Computed values

crystal & system & method & remark & oxygen-17 quadrupolar coupling C_Q [MHz] \\
\hline
low-density a-InGaZnO$_4$ model with ρ = 5.24 g·cm⁻³ & O atom (bonded to 4 In; to 3 In without the defect; 3.99 Å from the defect) at interstitial H (charge -1; as a hydroxyl; nearest metals Ga at 2.5 Å, In at 2.6 Å, In at 2.8 Å, In at 2.8 Å and In at 3.1 Å) & LAK on r2SCAN geometries & such values missed their lab check; a learned potential made the glass; metals trap two of the electrons, and in HSE06 such forms are almost never as stable as charge +1 & 3.48 \\